Simulation summary

compound  space group  system  theory  remark  result
ferroelectric lithium metatantalate  R3c  W at an interstitial site (W_i), chemical potentials referenced to the elemental phases  r2SCAN with HSE06 band edges  a lower state may be missing; an unsure finite-size correction; the guest may have taken a host atom's site; not checked against measurements  midgap formation energy -1.81 eV; energetically most favorable charge state, Fermi level halfway between VBM and CBM 6 e
bare Ru(0001)  -  tricarbonyl(1,3-cyclohexadiene)ruthenium adsorbed on a full inhibitor layer of pyridine (bound by pyridine → pyridine*; 2.5 per nm²), 1.57 nm² cell  transition-state theory on optB88-vdW//r2SCAN+rVV10  not checked against measurements; it binds more strongly between the inhibitors; with estimated vibrations  activation energy for molecular desorption from the Arrhenius equation at 250 °C 0.67 eV; common logarithm of k_des in s⁻¹ for the molecularly adsorbed species leaving intact at 150 °C 10.0; common logarithm of k_des in s⁻¹ for the molecularly adsorbed species leaving intact at 250 °C 11.6; common logarithm of k_des in s⁻¹ for the molecularly adsorbed species leaving intact at 350 °C 12.6